Computed values

When LiNbS2 (P-6m2) (-0.5% biaxial strain in the (0001) plane) is calculated with SevenNet-0 (machine-learned potential), the strain energy is 0.245 meV/atom and the ⟨σ$_{∥}$⟩ (tension positive) is -0.495 GPa. We ran GGA-PBE on fluorite-type nickel disilicide (+3% biaxial strain in the (111) plane) (remark: doubtful) and found that its strain energy is 17.69 meV/atom. We ran PET-OMAD-S+D3(BJ) (machine-learned potential) on InGa$_{2}$Sb$_{3}$ (I$\bar{4}$m2) (+2.4% biaxial strain in the (100) plane, other dimensions held) and found that its strain energy is 11.96 meV/atom and its ⟨σ$_{∥}$⟩ (tension positive) is 2.566 GPa. We ran PET-OMat-S (machine-learned potential) on Pb3ZrHfSnO9 (Pm) (+1% uniaxial strain along [100]) and found that its strain energy is 0.629 meV/atom and its uniaxial normal stress (compression negative) is 1.364 GPa. We ran GGA-PBE on an ultrathin sheet of ZrAsBr (+1% biaxial strain in its plane) and found that its strain energy is 1.424 meV/atom and its avg. in-plane σ$_{2D}$ (tension > 0) is 0.594 N/m. When SnPtS$_{4}$ (P2/m) (+1% biaxial strain in the (100) plane, other dimensions held) is calculated with PET-OMat-S+D3(BJ) (machine-learned potential), the strain energy is 2.635 meV/atom and the ⟨σ$_{∥}$⟩ (tension positive) is 2.057 GPa. We ran GGA-PBEsol on o-hafnium dioxide (Pca2$_{1}$) (-0.75% biaxial strain in the (001) plane) and found that its strain energy is 2.042 meV/atom and its ⟨σ$_{∥}$⟩ (tension positive) is -3.759 GPa. When Ge$_{3}$Si$_{13}$ (Cm) (+0.8% biaxial strain in the (001) plane) is calculated with PET-OMAD-S (machine-learned potential), the strain energy is 1.199 meV/atom and the ⟨σ$_{∥}$⟩ (tension positive) is 1.189 GPa. When SrCaTi$_{2}$O$_{6}$ (I$\bar{4}$2m) (-4.5% biaxial strain in the (001) plane) is calculated with PET-OMat-S (machine-learned potential), the strain energy is 47.53 meV/atom and the ⟨σ$_{∥}$⟩ (tension positive) is -15.08 GPa. When W$_{3}$Mo$_{5}$ (C2) (+2.4% biaxial strain in the (001) plane, other dimensions held) is calculated with PET-OMAD-S (machine-learned potential), the strain energy is 32.02 meV/atom and the ⟨σ$_{∥}$⟩ (tension positive) is 13.15 GPa. When Al$_{3}$Ni$_{2}$ (R$\bar{3}$m) (+3% biaxial strain in the (11-20) plane) is calculated with EAM (force field), the strain energy is 9.535 meV/atom and the ⟨σ$_{∥}$⟩ (tension positive) is 3.322 GPa. We ran PET-OMat-S (machine-learned potential) on Ta$_{2}$NbSi$_{6}$ (C222) (-1% biaxial strain in the (001) plane) and found that its strain energy is 3.421 meV/atom and its ⟨σ$_{∥}$⟩ (tension positive) is -3.799 GPa. When NbRu$_{2}$Al (P4/mmm) (+2.4% uniaxial strain along [100]) is calculated with MACE-MPA-0 (machine-learned potential), the strain energy is 7.982 meV/atom and the uniaxial normal stress (compression negative) is 6.891 GPa. We ran MACE-MPA-0 (machine-learned potential) on SnGe4Se5 (Cm) (-2% biaxial strain in the (001) plane) and found that its strain energy is 3.305 meV/atom and its ⟨σ$_{∥}$⟩ (tension positive) is -1.023 GPa. When VNiP (F$\bar{4}$3m) (+2.4% shear strain between [001] and [110]) is calculated with SevenNet-l3i5 (machine-learned potential), the strain energy is -0.271 meV/atom and the σ$_{shear}$ is -0.275 GPa. We ran Stillinger-Weber (force field) on CdZnSSe (P3m1) (-1% biaxial strain in the (0001) plane) and found that its strain energy is 2.005 meV/atom and its ⟨σ$_{∥}$⟩ (tension positive) is -1.362 GPa. We ran PET-OMAD-S+D3(BJ) (machine-learned potential) on Mg$_{6}$ZnO$_{7}$ (R$\bar{3}$m) (+1.6% uniaxial strain along [0001], other dimensions held) and found that its strain energy is 2.629 meV/atom and its uniaxial normal stress (compression negative) is 5.742 GPa. We ran GGA-PBEsol on SnSi$_{3}$C$_{4}$ (P$\bar{4}$3m) (-3.6% uniaxial strain along [111]) and found that its strain energy is 20.84 meV/atom and its uniaxial normal stress (compression negative) is -16.00 GPa. When Ge$_{5}$SiN$_{8}$ (Pm) (+0.5% uniaxial strain along [010]) is calculated with MACE-MPA-0 (machine-learned potential), the strain energy is 0.297 meV/atom and the uniaxial normal stress (compression negative) is 1.550 GPa. When Ga$_{3}$P$_{2}$As (P3m1) (+2.25% uniaxial strain along [0001], other dimensions held) is calculated with GGA-PBEsol, the strain energy is 5.191 meV/atom and the uniaxial normal stress (compression negative) is 3.477 GPa. When EuZn2CSe (P3m1) (-3% biaxial strain in the (0001) plane) is calculated with MACE-MPA-0 (machine-learned potential), the strain energy is 13.08 meV/atom and the ⟨σ$_{∥}$⟩ (tension positive) is -4.047 GPa. We ran rigid-ion Morse (force field) on Ti$_{3}$GeO$_{8}$ (Cm) (-3% biaxial strain in the (100) plane) and found that its strain energy is 20.64 meV/atom and its ⟨σ$_{∥}$⟩ (tension positive) is -9.728 GPa. When Ga$_{5}$AlP$_{3}$As$_{3}$ (Pm) (+2.4% biaxial strain in the (010) plane) is calculated with GGA-PBE, the strain energy is 11.28 meV/atom and the ⟨σ$_{∥}$⟩ (tension positive) is 3.449 GPa. We ran PET-OMat-S (machine-learned potential) on delafossite copper indium oxide (R$\bar{3}$m) (-2% biaxial strain in the (0001) plane) and found that its strain energy is 6.401 meV/atom and its ⟨σ$_{∥}$⟩ (tension positive) is -3.675 GPa.